[BEEF-vdW] L12 MnPt3 (Pm-3m), spins up-up-down-down (remark: doubtful): ΔE vs. the calculation with initially parallel spins = 17.01 meV per Mn atom
[AM05] Ir8ReMn (P4/m), spins 120° spiral (remark: doubtful): ΔE vs. the calculation with initially parallel spins = 18.14 meV per Mn atom